| compound | symmetry | functional | computed minimum direct energy gap [eV] |
|---|---|---|---|
| Al1 Ga1 N1 P1 | Pmc2_1, orthorhombic | HSEsol | 1.139 |